{"compound": "β-Si3N4(0001) surface with 6.0 Cl atoms and 6.0 NH groups per nm²", "system": "etch step (*N)2(*NH)SiCl + HF(g) + H2O(g) → (*N)2SiClF + *NH2 + H2O(g) (HF breaking the Si-N back bond (to *NH), with H2O as the proton's relay), 1.50 nm² cell", "method": "r2SCAN+rVV10", "remark": "one edge is a state of the slab's back", "slab HOMO energy vs. vacuum before the reaction step [eV]": -6.42, "vacuum-referenced lowest unoccupied eigenvalue of the slab prior to the step [eV]": -1.85}
{"compound": "amorphous SiO2 with 4.1 OH per nm²", "system": "reaction O-H* + O-Zr(OH)3* → (O)2Zr(OH)2* + H2O (condensation; following O-H* + ZrCl4 → O-ZrCl3* + HCl and then O-ZrCl3* + H2O → O-ZrCl2(OH)* + HCl and then O-ZrCl2(OH)* + H2O → O-ZrCl(OH)2* + HCl and then O-ZrCl(OH)2* + H2O → O-Zr(OH)3* + HCl; the grafted Zr is bonded to one O and one OH of the surface), 1.45 nm² cell", "method": "r2SCAN+rVV10", "remark": "one patch of a glass that a learned potential made", "slab HOMO energy vs. vacuum before reaction [eV]": -7.45, "lowest unoccupied eigenvalue of the slab prior to the step (E_vac = 0) [eV]": -1.71, "Δμz per cell at the TS relative to the surface before reaction (z along the outward normal) [e Å]": 0.07}
{"compound": "hydroxylated monoclinic ZrO2(001), with 7.5 bridging OH per nm²", "system": "reaction O-Ti(OiPr)3* + H2O → O-Ti(OH)(OiPr)2* + iPrOH (co-reactant's ligand exchange; following O-H* + Ti(OiPr)4 → O-Ti(OiPr)3* + iPrOH; the grafted Ti is bonded to two O and one OH of the surface), 1.07 nm² cell", "method": "r2SCAN+rVV10", "position of the slab's highest filled level on the vacuum scale following the reaction and release of any volatile product [eV]": -6.25, "energy of the slab's lowest unoccupied state relative to the vacuum level after reaction and removal of any gas-phase product [eV]": -2.22, "change in outward dipole moment per cell from the pre-reaction to the post-reaction surface (any gaseous product removed) [e Å]": 0.11}
{"compound": "4H-SiC(000-1), with one F on each top C atom", "system": "etch step (*Si)3CF + HF(g) → (*Si)2CHF + *SiF (HF breaking the C-Si back bond), 0.98 nm² cell", "method": "r2SCAN+rVV10", "remark": "on the hexagonally stacked one of this polytype's two terraces", "slab HOMO energy vs. vacuum before the reaction step [eV]": -7.76, "vacuum-referenced lowest unoccupied eigenvalue of the slab prior to the step [eV]": -5.63}